DFT results

HSE predicts that V2IBr5 (P1, #1) has a magnitude of the largest V magnetic moment within atomic spheres of 1.81 Bohr magnetons.

r²SCAN predicts that K2Hg7 (P-3m1, #164) has a Fermi-level DOS projected onto Hg 5d orbitals (per eV per Hg atom) of 0.005.

r2SCAN+rVV10 predicts that Ba3Ag2As4 (C2/m, #12) has a Fermi-level DOS projected onto Ba 5d orbitals (per eV per Ba atom) of 0.049, a Fermi-level DOS projected onto Ag 4d orbitals (per eV per Ag atom) of 0.024, a Fermi-level DOS projected onto As 4s orbitals (per eV per As atom) of 0.011 and a Fermi-level DOS projected onto As 4p orbitals (per eV per As atom) of 0.14.

r2SCAN+rVV10 shifted to the HSE06 gap predicts that Sr2PbI6 (C2/m) has an optical absorption edge at 1 μm⁻¹ (direct transitions only) of 3.78 eV, a theoretical excess of the optical onset over the energy gap of 0.16 eV, an optical absorption edge at 10 μm⁻¹ (direct transitions only) of 4.39 eV, an α_direct at λ = 589 nm of 0.00 per μm and an ideal solar cell efficiency for a 0.5 μm thick absorber with direct absorption only of 0.3 %.

r²SCAN predicts that Ni5Cu7 (Cmmm, #65) has an intraband plasma frequency of 5.44 eV, a Fermi-surface rms average of v_F of 4.28 ×10⁵ m/s, an electrical resistivity times electron MFP of 9.71 ×10⁻¹⁶ Ω m², a minimum unscreened plasma frequency of 5.33 eV, a largest intraband plasma frequency of 5.59 eV and a ρλ product along the best axis of 9.15 ×10⁻¹⁶ Ω m².

r2SCAN+rVV10 predicts that C15H11N3O3 (Cc, #9) has an effective mass of electrons of 12.00 mₑ.

r²SCAN predicts that Mn2FePd8 (C2/m, #12) has a resistivity–mean free path product along the worst axis of 25.8 ×10⁻¹⁶ Ω m².

r²SCAN predicts that Rb2NaSnOF5 (I4mm) has an atomic volume of 16.3 Å^3/atom.